Computed values

rhombohedral Nb<sub>4</sub>Zr<sub>3</sub>N<sub>8</sub> [R3m] by r2SCAN => formation energy -1.52 eV per atom
monoclinic Hf<sub>2</sub>FeCuO<sub>6</sub> [Pc] by r²SCAN+U => largest atomic moment 3.69 μB, magnetisation 0.00 T, lead of parallel spins over the best other order -214 meV per magnetic atom
orthorhombic W<sub>8</sub>In<sub>4</sub>O<sub>27</sub> [Cmm2] by B3LYP => formation energy -2.13 eV per atom
Mg2InO4 [P21/m] by r2SCAN => formation energy -2.26 eV per atom
CuNi2O3 [C2/c] by r²SCAN+U => lead of the best altermagnetic order over the best other -2.0 meV per magnetic atom
cubic Li<sub>4</sub>Si<sub>3</sub>B<sub>4</sub>F<sub>28</sub> [I-43m] by G0W0 with the Bethe-Salpeter equation (from r²SCAN) => calculated optical gap by G0W0 and the Bethe-Salpeter equation 11.18 eV, energy of the lowest direct exciton by G0W0 and the Bethe-Salpeter equation 11.21 eV, calculated binding energy of the exciton that the optical gap counts 2.12 eV
monoclinic CrPt<sub>3</sub>CuS<sub>5</sub> [C2/m] by r²SCAN+rVV10 => net magnetic moment 0.00 μB per atom
tetragonal GaSc<sub>2</sub>Sr<sub>2</sub>BaLiAs<sub>2</sub>O<sub>5</sub> [I-4m2], (100) face by r2SCAN => work function 3.01 eV
tetragonal W<sub>4</sub>TiSiB<sub>2</sub> [I4/mcm] by r2SCAN => bulk modulus 302 GPa
tetragonal FeMnCuO<sub>4</sub> [P4<sub>1</sub>22] by PBE0 => largest atomic moment 3.80 μB, magnetisation 0.00 T, lead of parallel spins over the best other order -126 meV per magnetic atom
Mn3Cu3Ge2 [P-6m2] by r2SCAN => volume 13.1 Å³ per atom
V4TcO8 [R3m] by r2SCAN => volume 10.3 Å³ per atom
rhombohedral TiGeF<sub>6</sub> [R3] by r2SCAN => formation energy -3.09 eV per atom
monoclinic Au<sub>2</sub>O<sub>3</sub>Se<sub>3</sub>S [P2<sub>1</sub>/m] by r²SCAN+rVV10 => density 6.93 g/cm³, energy above competing phases -12 meV/atom, cohesive energy 3.61 eV/atom
rhombohedral Nb<sub>3</sub>TaC<sub>4</sub> [R-3m] by r2SCAN => formation energy -0.65 eV per atom
hexagonal Zr<sub>4</sub>Sc<sub>2</sub>O<sub>8</sub>Se<sub>2</sub>S [P6<sub>3</sub>/mmc] by r²SCAN+rVV10 => volume 14.1 Å³ per atom